DFT results

| formula | case | functional | remark | result |
|---|---|---|---|---|
| grain-boundary diffusion of F in the Σ9 (114)[1-10] symmetric tilt boundary of bcc W | - | RPBE | the same calculation in r2SCAN missed its lab check | Ea along [1-10], with any defect formation energy included 0.88 eV; Ea along [22-1], with any defect formation energy included 3.72 eV; minimum activation energy over directions, referenced to bulk diffusion -0.26 eV; activation energy in the easiest direction minus the bulk value, plus the segregation energy -3.38 eV |
| P diffusion along the (11-21)[1-100] symmetric tilt grain boundary in hcp Ru | - | RPBE | the same calculation in r2SCAN missed its lab check | Ea along [1-100], with any defect formation energy included 2.78 eV; Ea along [11-2-6], with any defect formation energy included 2.83 eV; minimum activation energy over directions, referenced to bulk diffusion -0.58 eV; activation energy in the easiest direction minus the bulk value, plus the segregation energy -1.68 eV |
| interphase-boundary diffusion of O along coincidence-matched Rh(111)/Al-terminated α-Al2O3(0001) | lattices matched 3:1 by surface cells, in-plane rotation 30°, Al2O3 lattice strained to fit by -2.2% and -2.2% | PBEsol | the same calculation in r2SCAN missed its lab check; an idealized interface; some host atoms leave their sites in the lowest form; the cell's two interfaces act on each other across the thin layer | Ea along [-101], with any defect formation energy included 0.98 eV; Ea along [1-21], with any defect formation energy included 0.98 eV |
| Nb diffusion along the Σ17 (530)[001] symmetric tilt grain boundary in bcc Mo | - | r2SCAN | this method missed its lab check | Ea along [001], with any defect formation energy included 3.14 eV; Ea along [3-50], with any defect formation energy included 3.33 eV |
| P transport along the Σ9 (221) symmetric [1-10]-tilt grain boundary in face-centered cubic Ir | - | PBEsol | the same calculation in r2SCAN missed its lab check | Ea along [1-10], with any defect formation energy included 0.86 eV; Ea along [11-4], with any defect formation energy included 3.20 eV; minimum activation energy over directions, referenced to bulk diffusion -1.73 eV; activation energy in the easiest direction minus the bulk value, plus the segregation energy -3.74 eV |
| P diffusion along the Rh Σ5(001) twist GB (fcc) | - | RPBE | the same calculation in r2SCAN missed its lab check | Ea along [310], with any defect formation energy included 1.04 eV; minimum activation energy over directions, referenced to bulk diffusion -0.86 eV; activation energy in the easiest direction minus the bulk value, plus the segregation energy -2.15 eV |
| N diffusion along the coincidence interface of Mo(001) with TiN(001) | lattices matched 8:9 by surface cells, in-plane rotation 45°, TiN lattice strained to fit by -0.7% and -0.7% | PBEsol | the same calculation in r2SCAN missed its lab check; an idealized interface | Ea along [010], with any defect formation energy included 1.32 eV; Ea along [-100], with any defect formation energy included 1.32 eV; minimum activation energy over directions, referenced to bulk diffusion 0.52 eV; activation energy in the easiest direction minus the bulk value, plus the segregation energy -1.34 eV |
| diffusive transport of fluorine along the Rh(111)/TiN(111) coincidence interface (TiN terminated by N) | lattices matched 16:13 by surface cells, in-plane rotation 13.9°, TiN lattice strained to fit by -0.4% and -0.4% | RPBE | the same calculation in r2SCAN missed its lab check; an idealized interface | Ea along [-101], with any defect formation energy included 1.66 eV; Ea along [1-21], with any defect formation energy included 1.66 eV |
| Pt diffusion along the coincidence interface of Cu(111) with N-terminated WC-type TaN(0001) | matched at 4:3 surface cells, rotated by 30°, TaN strained by -0.6% and -0.6% | r2SCAN | this method missed its lab check; an idealized interface | Ea along [-101], with any defect formation energy included 1.99 eV; Ea along [1-21], with any defect formation energy included 1.99 eV; minimum activation energy over directions, referenced to bulk diffusion -0.32 eV; activation energy in the easiest direction minus the bulk value, plus the segregation energy -0.33 eV |
| Al diffusion along the coincidence interface of Cu(111) with Al-terminated wurtzite AlN(0001) | lattices matched 13:9 by surface cells, in-plane rotation 13.9°, AlN lattice strained to fit by -2.2% and -2.2% | r2SCAN | this method missed its lab check; an idealized interface | Ea along [-101], with any defect formation energy included 1.85 eV; Ea along [1-21], with any defect formation energy included 1.85 eV; minimum activation energy over directions, referenced to bulk diffusion -0.04 eV; activation energy in the easiest direction minus the bulk value, plus the segregation energy -0.03 eV |
| Cu diffusion along the coherent interface of Al(111) with Ti-terminated TiN(111) | lattices matched 1:1 by surface cells, in-plane rotation 0°, TiN lattice strained to fit by -5.6% and -5.6% | RPBE | the same calculation in r2SCAN missed its lab check; an idealized interface | Ea along [-101], with any defect formation energy included 1.09 eV; Ea along [1-21], with any defect formation energy included 1.09 eV; minimum activation energy over directions, referenced to bulk diffusion -0.05 eV; activation energy in the easiest direction minus the bulk value, plus the segregation energy -0.04 eV |
| Cu diffusion along the Σ19 (331)[1-10] symmetric tilt grain boundary in fcc Al | - | PBEsol | the same calculation in r2SCAN missed its lab check | Ea along [1-10], with any defect formation energy included 0.18 eV; Ea along [11-6], with any defect formation energy included 1.24 eV; minimum activation energy over directions, referenced to bulk diffusion -1.15 eV; activation energy in the easiest direction minus the bulk value, plus the segregation energy -1.55 eV |